First-principles data

Calculations on the Zn self-interstitial in wurtzite ZnTe with r2SCAN+rVV10 with HSE06 band edges yield an unpaired-electron count n_unp at a net charge of +2 of 0.00, an unpaired-electron count n_unp at a net charge of +1 of 1 and an unpaired-electron count n_unp at a net charge of 0 of 0.00.
With hybrid DFT (HSE06), we obtain for Ti3Zr2Pb5O15 (100) in Pmm2 (Zr2Ti3O10 termination above Pb5O5, from the bulk band edges) an ionization energy of 5.92 eV.
With DFT (r2SCAN), we obtain for ZnPt2Fe (100) in P4/mmm (a half layer of Pt termination above FeZn) a m_loc of the uppermost Fe sites of 3.30 μB.
With hybrid DFT (HSE06), we obtain for N on Se's site in Cu2CdSiSeS3 in Cm (remark: further charges may be stable) a (-/0) level relative to the valence band maximum of 0.50 eV and a (-/0) level's depth below the conduction band minimum of 1.59 eV.
With DFT (r2SCAN), we obtain for SnCrO4 (010) in P21/c (O termination above O and CrSn) an average surface stress (fxx + fyy)/2 (positive in tension) of 1.7 N/m.
With DFT (r2SCAN), we obtain for AlGa3Cu4Se8 (112) in P1 (Cu2GaAlSe4 termination above Cu2Ga2Se4, from the bulk band edges) an ionization energy of 5.15 eV.
With DFT (r2SCAN), we obtain for Hf8C5N3 (0001) in R-3m (a half layer of Hf termination above 4 C) a workfunction of 3.34 eV.
With DFT (r2SCAN), we obtain for Pr3NS3 (101) in Pnma (a half layer of S termination above a half layer of S and Pr, from the bulk band edges) (remark: 4f levels left out) an ionization energy of 5.25 eV.